Calculated properties

Crystal & System & Theory & Remark & Onset of the O K-edge absorption (where the cross-section reaches 0.25 Mb) [eV] & Centroid of the O K-edge absorption (over 528 to 548 eV) [eV] & Peak energy of the O K-edge absorption (1st of 2 peaks) [eV] & Peak energy of the O K-edge absorption (2nd of 2 peaks) [eV] \\
\hline
InGaZnO$_{4}$ with an amorphous structure & O atom (neighbours Ga at 1.92 Å (which has 6 O), In at 2.10 Å (6 O), In at 2.12 Å (6 O)), defect-free, quenched sample 6, 1 eV broadening, energy scale calibrated to ZnO's measured peak & r²SCAN with half a core hole & such values missed their lab check; a learned potential made the glass & 531.66 & 538.66 & 533.6 & 538.3 \\